DFT results

Ag2 Be1 S4 Si1 (I-4), holes | HSE06 + spin-orbit coupling | absolute Seebeck coefficient S(T = 600 K) at doping level N = 1e+18 cm⁻³ 760 μV K⁻¹ | absolute Seebeck coefficient S(T = 600 K) at doping level N = 1e+19 cm⁻³ 562 μV K⁻¹ | absolute Seebeck coefficient S(T = 600 K) at doping level N = 1e+20 cm⁻³ 366 μV K⁻¹ | absolute Seebeck coefficient S(T = 600 K) at doping level N = 1e+21 cm⁻³ 184 μV K⁻¹
ZnInAlSe4 (I-4), holes | HSE06 + spin-orbit coupling | absolute Seebeck coefficient S(T = 600 K) at doping level N = 1e+18 cm⁻³ 638 μV K⁻¹ | absolute Seebeck coefficient S(T = 600 K) at doping level N = 1e+19 cm⁻³ 442 μV K⁻¹ | absolute Seebeck coefficient S(T = 600 K) at doping level N = 1e+20 cm⁻³ 259 μV K⁻¹ | absolute Seebeck coefficient S(T = 600 K) at doping level N = 1e+21 cm⁻³ 121 μV K⁻¹
Al1 B1 Ba1 F2 O3 (P63/m), holes | HSE06 + spin-orbit coupling (remark: The holes are so heavy that they may hop rather than move in bands, which the calculation assumes) | absolute Seebeck coefficient S(T = 600 K) at doping level N = 1e+18 cm⁻³ 854 μV K⁻¹ | absolute Seebeck coefficient S(T = 600 K) at doping level N = 1e+19 cm⁻³ 656 μV K⁻¹ | absolute Seebeck coefficient S(T = 600 K) at doping level N = 1e+20 cm⁻³ 457 μV K⁻¹ | absolute Seebeck coefficient S(T = 600 K) at doping level N = 1e+21 cm⁻³ 258 μV K⁻¹
hafnium titanium oxide (Hf3TiO8) (I-42m), holes | HSE06 + spin-orbit coupling | absolute Seebeck coefficient S(T = 600 K) at doping level N = 1e+18 cm⁻³ 789 μV K⁻¹ | absolute Seebeck coefficient S(T = 600 K) at doping level N = 1e+19 cm⁻³ 591 μV K⁻¹ | absolute Seebeck coefficient S(T = 600 K) at doping level N = 1e+20 cm⁻³ 395 μV K⁻¹ | absolute Seebeck coefficient S(T = 600 K) at doping level N = 1e+21 cm⁻³ 215 μV K⁻¹
pyrochlore Y2Ge2O7 (Fd-3m), holes | r²SCAN + spin-orbit coupling | absolute Seebeck coefficient S(T = 600 K) at doping level N = 1e+18 cm⁻³ 826 μV K⁻¹ | absolute Seebeck coefficient S(T = 600 K) at doping level N = 1e+19 cm⁻³ 628 μV K⁻¹ | absolute Seebeck coefficient S(T = 600 K) at doping level N = 1e+20 cm⁻³ 429 μV K⁻¹ | absolute Seebeck coefficient S(T = 600 K) at doping level N = 1e+21 cm⁻³ 230 μV K⁻¹
indium oxide (In2O3) (Pnma), electrons | r²SCAN + spin-orbit coupling (remark: The undoped crystal's own electrons and holes change the coefficient by 10 μV/K or more up to 10¹⁸ per cm³ at 900 K, and the second set's often at heavier doping and lower temperature too. Those values hang on the gap, and on giving electrons and holes the same relaxation time. r2SCAN usually makes a gap too narrow. HSE06 gives these bands a gap of 1.68 eV) | absolute Seebeck coefficient S(T = 600 K) at doping level N = 1e+18 cm⁻³ -340 μV K⁻¹ | absolute Seebeck coefficient S(T = 600 K) at doping level N = 1e+19 cm⁻³ -160 μV K⁻¹ | absolute Seebeck coefficient S(T = 600 K) at doping level N = 1e+20 cm⁻³ -49 μV K⁻¹
C2 Hf1 N4 (Pbcn), holes | HSE06 + spin-orbit coupling | absolute Seebeck coefficient S(T = 600 K) at doping level N = 1e+18 cm⁻³ 663 μV K⁻¹ | absolute Seebeck coefficient S(T = 600 K) at doping level N = 1e+19 cm⁻³ 465 μV K⁻¹ | absolute Seebeck coefficient S(T = 600 K) at doping level N = 1e+20 cm⁻³ 272 μV K⁻¹ | absolute Seebeck coefficient S(T = 600 K) at doping level N = 1e+21 cm⁻³ 110 μV K⁻¹
strontium yttrium copper telluride (SrYCuTe3) (Cmcm), holes | HSE06 + spin-orbit coupling | absolute Seebeck coefficient S(T = 600 K) at doping level N = 1e+18 cm⁻³ 502 μV K⁻¹ | absolute Seebeck coefficient S(T = 600 K) at doping level N = 1e+19 cm⁻³ 310 μV K⁻¹ | absolute Seebeck coefficient S(T = 600 K) at doping level N = 1e+20 cm⁻³ 154 μV K⁻¹ | absolute Seebeck coefficient S(T = 600 K) at doping level N = 1e+21 cm⁻³ 43 μV K⁻¹
titanium boride (Ti3B4) (Immm), electrons | HSE06 + spin-orbit coupling | absolute Seebeck coefficient S(T = 600 K) at doping level N = 1e+18 cm⁻³ -2 μV K⁻¹ | absolute Seebeck coefficient S(T = 600 K) at doping level N = 1e+19 cm⁻³ -2 μV K⁻¹ | absolute Seebeck coefficient S(T = 600 K) at doping level N = 1e+20 cm⁻³ -2 μV K⁻¹ | absolute Seebeck coefficient S(T = 600 K) at doping level N = 1e+21 cm⁻³ -3 μV K⁻¹
Na2HgPb intermetallic (F-43m), electrons | r²SCAN + spin-orbit coupling (remark: The undoped crystal's own electrons and holes change the coefficient by 10 μV/K or more up to 10²⁰ per cm³ at 300 K, up to 10²¹ at 600 K and up to 10²¹ at 900 K, and the second set's often at heavier doping and lower temperature too. Those values hang on the overlap, and on giving electrons and holes the same relaxation time. r2SCAN can close a real gap. HSE06 gives these bands no gap) | absolute Seebeck coefficient S(T = 600 K) at doping level N = 1e+18 cm⁻³ -32 μV K⁻¹ | absolute Seebeck coefficient S(T = 600 K) at doping level N = 1e+19 cm⁻³ -32 μV K⁻¹ | absolute Seebeck coefficient S(T = 600 K) at doping level N = 1e+20 cm⁻³ -34 μV K⁻¹ | absolute Seebeck coefficient S(T = 600 K) at doping level N = 1e+21 cm⁻³ -47 μV K⁻¹
FeOCl-type TiNI, electrons | r²SCAN + spin-orbit coupling (remark: The undoped crystal's own electrons and holes change the coefficient by 10 μV/K or more up to 10¹⁹ per cm³ at 300 K, up to 10²⁰ at 600 K and up to 10²⁰ at 900 K, and the second set's often at heavier doping and lower temperature too. Those values, of which some even have their sign reversed, hang on the gap, and on giving electrons and holes the same relaxation time. r2SCAN usually makes a gap too narrow. HSE06 gives these bands a gap of 0.47 eV) | absolute Seebeck coefficient S(T = 600 K) at doping level N = 1e+18 cm⁻³ -13 μV K⁻¹ | absolute Seebeck coefficient S(T = 600 K) at doping level N = 1e+19 cm⁻³ -48 μV K⁻¹ | absolute Seebeck coefficient S(T = 600 K) at doping level N = 1e+20 cm⁻³ -98 μV K⁻¹
Cs2 Li1 O4 P1 (Cmc21), holes | HSE06 + spin-orbit coupling (remark: The holes are so heavy that they may hop rather than move in bands, which the calculation assumes) | absolute Seebeck coefficient S(T = 600 K) at doping level N = 1e+18 cm⁻³ 814 μV K⁻¹ | absolute Seebeck coefficient S(T = 600 K) at doping level N = 1e+19 cm⁻³ 616 μV K⁻¹ | absolute Seebeck coefficient S(T = 600 K) at doping level N = 1e+20 cm⁻³ 418 μV K⁻¹ | absolute Seebeck coefficient S(T = 600 K) at doping level N = 1e+21 cm⁻³ 220 μV K⁻¹
ThCr2Si2-type BaZn2As2, holes | HSE06 + spin-orbit coupling | absolute Seebeck coefficient S(T = 600 K) at doping level N = 1e+18 cm⁻³ 94 μV K⁻¹ | absolute Seebeck coefficient S(T = 600 K) at doping level N = 1e+19 cm⁻³ 255 μV K⁻¹ | absolute Seebeck coefficient S(T = 600 K) at doping level N = 1e+20 cm⁻³ 121 μV K⁻¹ | absolute Seebeck coefficient S(T = 600 K) at doping level N = 1e+21 cm⁻³ 84 μV K⁻¹
B6 O18 Rh1 Sr6 Y1 (R-3), holes | HSE06 + spin-orbit coupling (remark: The holes are so heavy that they may hop rather than move in bands, which the calculation assumes) | absolute Seebeck coefficient S(T = 600 K) at doping level N = 1e+18 cm⁻³ 759 μV K⁻¹ | absolute Seebeck coefficient S(T = 600 K) at doping level N = 1e+19 cm⁻³ 560 μV K⁻¹ | absolute Seebeck coefficient S(T = 600 K) at doping level N = 1e+20 cm⁻³ 361 μV K⁻¹ | absolute Seebeck coefficient S(T = 600 K) at doping level N = 1e+21 cm⁻³ 154 μV K⁻¹
calcium chromium nitride (Ca2CrN3) (P-1), holes | HSE06 + spin-orbit coupling | absolute Seebeck coefficient S(T = 600 K) at doping level N = 1e+18 cm⁻³ 757 μV K⁻¹ | absolute Seebeck coefficient S(T = 600 K) at doping level N = 1e+19 cm⁻³ 559 μV K⁻¹ | absolute Seebeck coefficient S(T = 600 K) at doping level N = 1e+20 cm⁻³ 361 μV K⁻¹ | absolute Seebeck coefficient S(T = 600 K) at doping level N = 1e+21 cm⁻³ 166 μV K⁻¹
Ag3SF (R3), holes | HSE06 + spin-orbit coupling | absolute Seebeck coefficient S(T = 600 K) at doping level N = 1e+18 cm⁻³ 732 μV K⁻¹ | absolute Seebeck coefficient S(T = 600 K) at doping level N = 1e+19 cm⁻³ 533 μV K⁻¹ | absolute Seebeck coefficient S(T = 600 K) at doping level N = 1e+20 cm⁻³ 337 μV K⁻¹ | absolute Seebeck coefficient S(T = 600 K) at doping level N = 1e+21 cm⁻³ 156 μV K⁻¹
As2 Ca1 O7 Sr1 (P-1), electrons | HSE06 + spin-orbit coupling | absolute Seebeck coefficient S(T = 600 K) at doping level N = 1e+18 cm⁻³ -487 μV K⁻¹ | absolute Seebeck coefficient S(T = 600 K) at doping level N = 1e+19 cm⁻³ -292 μV K⁻¹ | absolute Seebeck coefficient S(T = 600 K) at doping level N = 1e+20 cm⁻³ -120 μV K⁻¹
zinc tin oxide (ZnSnO3) (R-3c), electrons | r²SCAN + spin-orbit coupling | absolute Seebeck coefficient S(T = 600 K) at doping level N = 1e+18 cm⁻³ -386 μV K⁻¹ | absolute Seebeck coefficient S(T = 600 K) at doping level N = 1e+19 cm⁻³ -198 μV K⁻¹ | absolute Seebeck coefficient S(T = 600 K) at doping level N = 1e+20 cm⁻³ -63 μV K⁻¹
silver copper indium telluride (AgCuIn2Te4) (I-42m), holes | r²SCAN + spin-orbit coupling (remark: The undoped crystal's own electrons and holes change the coefficient by 10 μV/K or more up to 10¹⁸ per cm³ at 300 K, up to 10¹⁹ at 600 K and up to 10²⁰ at 900 K, and the second set's often at heavier doping and lower temperature too. Those values, of which some even have their sign reversed, hang on the gap, and on giving electrons and holes the same relaxation time. r2SCAN usually makes a gap too narrow. HSE06 gives these bands a gap of 0.52 eV) | absolute Seebeck coefficient S(T = 600 K) at doping level N = 1e+18 cm⁻³ -96 μV K⁻¹ | absolute Seebeck coefficient S(T = 600 K) at doping level N = 1e+19 cm⁻³ 181 μV K⁻¹ | absolute Seebeck coefficient S(T = 600 K) at doping level N = 1e+20 cm⁻³ 167 μV K⁻¹ | absolute Seebeck coefficient S(T = 600 K) at doping level N = 1e+21 cm⁻³ 64 μV K⁻¹
barium yttrium tungsten oxide (Ba3Y2WO9) (P-3m1), holes | HSE06 + spin-orbit coupling | absolute Seebeck coefficient S(T = 600 K) at doping level N = 1e+18 cm⁻³ 772 μV K⁻¹ | absolute Seebeck coefficient S(T = 600 K) at doping level N = 1e+19 cm⁻³ 574 μV K⁻¹ | absolute Seebeck coefficient S(T = 600 K) at doping level N = 1e+20 cm⁻³ 379 μV K⁻¹ | absolute Seebeck coefficient S(T = 600 K) at doping level N = 1e+21 cm⁻³ 206 μV K⁻¹
Au1 Cs1 H3 N1 (C2/c), holes | HSE06 + spin-orbit coupling | absolute Seebeck coefficient S(T = 600 K) at doping level N = 1e+18 cm⁻³ 568 μV K⁻¹ | absolute Seebeck coefficient S(T = 600 K) at doping level N = 1e+19 cm⁻³ 370 μV K⁻¹ | absolute Seebeck coefficient S(T = 600 K) at doping level N = 1e+20 cm⁻³ 174 μV K⁻¹ | absolute Seebeck coefficient S(T = 600 K) at doping level N = 1e+21 cm⁻³ 39 μV K⁻¹
La2 N7 P3 (C2/c), holes | HSE06 + spin-orbit coupling | absolute Seebeck coefficient S(T = 600 K) at doping level N = 1e+18 cm⁻³ 750 μV K⁻¹ | absolute Seebeck coefficient S(T = 600 K) at doping level N = 1e+19 cm⁻³ 552 μV K⁻¹ | absolute Seebeck coefficient S(T = 600 K) at doping level N = 1e+20 cm⁻³ 357 μV K⁻¹ | absolute Seebeck coefficient S(T = 600 K) at doping level N = 1e+21 cm⁻³ 174 μV K⁻¹
ThB6 (Pm-3m), electrons | r²SCAN + spin-orbit coupling (remark: The undoped crystal's own electrons and holes change the coefficient by 10 μV/K or more up to 10²¹ per cm³ at 300 K, up to 10²¹ at 600 K and up to 10²¹ at 900 K, and the second set's often at heavier doping and lower temperature too. Those values hang on the overlap, and on giving electrons and holes the same relaxation time. r2SCAN can close a real gap) | absolute Seebeck coefficient S(T = 600 K) at doping level N = 1e+18 cm⁻³ -2 μV K⁻¹ | absolute Seebeck coefficient S(T = 600 K) at doping level N = 1e+19 cm⁻³ -2 μV K⁻¹ | absolute Seebeck coefficient S(T = 600 K) at doping level N = 1e+20 cm⁻³ -2 μV K⁻¹ | absolute Seebeck coefficient S(T = 600 K) at doping level N = 1e+21 cm⁻³ -1 μV K⁻¹
Ba1 H2 O10 V2 Zn3 (R-3m), electrons | r²SCAN + spin-orbit coupling | absolute Seebeck coefficient S(T = 600 K) at doping level N = 1e+18 cm⁻³ -771 μV K⁻¹ | absolute Seebeck coefficient S(T = 600 K) at doping level N = 1e+19 cm⁻³ -572 μV K⁻¹ | absolute Seebeck coefficient S(T = 600 K) at doping level N = 1e+20 cm⁻³ -374 μV K⁻¹ | absolute Seebeck coefficient S(T = 600 K) at doping level N = 1e+21 cm⁻³ -175 μV K⁻¹